Sn₃Ge₂Si (I-4m2) by DFT (PBEsol) => G_Hill 32.60 GPa, Young's modulus (Voigt–Reuss–Hill average) 81.70 GPa, elastic stiffness constant C11 102.7 GPa, elastic stiffness constant C12 23.80 GPa, elastic stiffness constant C13 39.25 GPa, elastic stiffness constant C33 86.50 GPa
Cd₃GeN (Pm-3m) by DFT (PBEsol) => mean atomic volume 18.7 A^3/atom